Simulation summary

compound	system	method	remark	oxygen-17 quadrupolar coupling C_Q [MHz]
amorphous In-Ga oxide (In:Ga = 1:1)	O atom (bonded to 1 In and 2 Ga at 1.82 to 2.11 Å) (the higher in coupling of 2 such), defect-free, quenched sample 7	r2SCAN with semicore states	such values missed their lab check; a learned potential made the glass	5.61